DFT results

With DFT (LDA), we obtain for MgCd3TeSe3 (R3m) a harmonic mean of the directional hole effective masses of 0.210 m0.
Calculations on Pb2Hf2ZrO8 (C2/m) (at 15 GPa) with DFT (PBEsol) yield a harmonic mean of the directional hole effective masses of 0.746 m0 and a median energy of optical excitations of 7.181 eV.
With DFT (PBEsol), we obtain for vacancy-ordered double perovskite cesium hexabromotellurate(IV) a harmonic mean of the directional hole effective masses of 1.509 m0.
Calculations on ordered AlTa0.5Nb0.5O4 (Pnc2, #30) (at 12 GPa) with DFT (PBEsol) (remark: doubtful) yield a harmonic mean of the directional hole effective masses of 1.406 m0.